Calculated properties

## Mo Σ7(123) GB with S substituted at the loose site and a vacancy at the tight site
LDA (SIESTA, on a learned potential's structure, single-ζ) results
specific GB resistivity γ: 0.9137 fΩ m²

## Σ11(113) molybdenum grain boundary containing an interstitial carbon impurity at site 2
LDA (CP2K, unrelaxed, minimal basis) results
specific GB resistivity γ: 0.5369 fΩ m²

## a Σ5 twist (100) grain boundary in Mo, second form, with its tight atom taken out
LDA (CP2K, on a learned potential's structure) results
specific GB resistivity γ: 0.9832 fΩ m²

## Σ19(331) grain boundary in Ir with Si at interstitial site 1
LDA (SIESTA, on a learned potential's structure, single-ζ) results
specific GB resistivity γ: 0.7293 fΩ m²

## a (10-11) grain boundary in Ru with S in hole 1 and S for its tight atom
LDA (CP2K, unrelaxed, minimal basis) results
specific GB resistivity γ: 0.5923 fΩ m²

## Σ3(112) GB in W with S segregated to the large-volume substitutional site in a 4-fold supercell
LDA (SIESTA, on a learned potential's structure, single-ζ) results
specific GB resistivity γ: 1.176 fΩ m²

## Ru bicrystal boundary on (11-24)
LDA (CP2K, unrelaxed, minimal basis) results
specific GB resistivity γ: 0.4779 fΩ m²

## a Σ27(115) grain boundary in Cu with C in hole 2
LDA (CP2K, on a learned potential's structure) results
specific GB resistivity γ: 0.7017 fΩ m²

## Σ5(310) boundary of copper with its compressed atomic site left vacant
LDA (SIESTA, on a learned potential's structure, single-ζ) results
specific GB resistivity γ: 0.1596 fΩ m²

## Σ5(310) boundary of rhodium with its compressed atomic site left vacant
LDA (SIESTA, on a learned potential's structure, single-ζ) results
specific GB resistivity γ: 0.6648 fΩ m²

## Σ = 9 (114) grain boundary in Cu with solute O in interstitial void 1
LDA (SIESTA, unrelaxed, minimal basis) results
specific GB resistivity γ: 0.3532 fΩ m²

## Cu Σ9(221) grain boundary co-doped with C (interstitial sites 1 and 3 + open substitutional site) and S (compressed substitutional site)
r²SCAN (CP2K, on a learned potential's structure) results
specific GB resistivity γ: 2.037 fΩ m²

## (10-13) grain boundary in ruthenium with carbon occupying interstitial position 1
LDA (SIESTA, unrelaxed, minimal basis) results
specific GB resistivity γ: 0.2764 fΩ m²

## a Σ17(530) grain boundary in Cu with S in hole 1
r²SCAN (CP2K, on a learned potential's structure) results
specific GB resistivity γ: 0.4947 fΩ m²

## Ir Σ27(115) GB with P segregated to interstitial position 1
LDA (SIESTA, on a learned potential's structure, single-ζ) results
specific GB resistivity γ: 0.5919 fΩ m²

## (10-13) ruthenium grain boundary decorated with O interstitials in voids 1 and 2 and a substitutional O atom on the compressed lattice site
LDA (CP2K, unrelaxed, minimal basis) results
specific GB resistivity γ: 0.6123 fΩ m²

## Mo Σ17(530) GB with interstitial O at site 3
LDA (SIESTA, unrelaxed, minimal basis) results
specific GB resistivity γ: 0.6165 fΩ m²

## Σ5(310) grain boundary in Co with B in hole 1 and H in hole 2 and H in hole 3 and Si for its tight atom
LDA (SIESTA, relaxed, single-ζ) results
specific GB resistivity γ: 0.8982 fΩ m²

## model 2 of the Σ5(310) boundary in cobalt
LDA (SIESTA, on a learned potential's structure, single-ζ) results
specific GB resistivity γ: 0.6159 fΩ m²

## Σ11(113) rhodium grain boundary containing an interstitial phosphorus impurity at site 1
r²SCAN (our DFT code, on a learned potential's structure) results
specific GB resistivity γ: 0.5742 fΩ m²